Simulation summary

| Compound | Space group | Theory | Remark | K_0 [GPa] |
|---|---|---|---|---|
| hexagonal Ni3 Ti4 | P6/mmm, no. 191 | PBEsol | - | 169 |
| tetragonal H5 In1 K2 | P4/mmm, no. 123 | HISS | - | 17 |
| monoclinic Mg2 Pb1 Sn1 Te4 | P2/m, no. 10 | PET-MAD-S 1.6 (machine-learned potential) | - | 42 |
| CdIn2SiO6 | R-3 | PBEsol | - | 158 |
| Mg2SrWO6 | C2/m | LDA | - | 133 |
| La2GaSi2Ge | P-6m2 | PET-OMat-S (machine-learned potential) | - | 64 |
| MgGa2PbN4 | I-42m | PBEsol | - | 144 |
| rhombohedral Au1 Ga1 S2 | R-3m, no. 166 | PET-OMAD-S (machine-learned potential) | - | 76 |
| monoclinic Ca2 Cu3 Ga1 | Cm, no. 8 | PET-OMat-S (machine-learned potential) | - | 57 |
| cubic Cl6 Ge1 K1 Tl1 | F-43m, no. 216 | LDA+SOC | - | 26 |
| tetragonal magnesium germanium phosphide | I-42d, no. 122 | PBEsol | - | 69 |
| Pd3In | Pm-3m | PBEsol | - | 173 |
| orthorhombic Hg3 S2 Se2 Zn1 | Cmm2, no. 35 | PBEsol | - | 59 |
| tetragonal Ga2 Hg2 Sr1 | I4/mmm, no. 139 | HSE06 | - | 46 |
| rhombohedral C1 Sn1 Zr2 | R-3m, no. 166 | MACE-MPA-0 (machine-learned potential) | - | 123 |
| tetragonal Al1 Cu4 Ni1 | P4/mmm, no. 123 | HSE06 | doubtful: the cell is unstable against strain in DFT | 136 |